Calculated properties

Crystal, Symmetry, Method, Remark, γ_surf [J/m^2]
(112) Ge₈Ir₈Nb₃Ta₃V₂ surface, P4̄, r2SCAN, may be polar, 2.11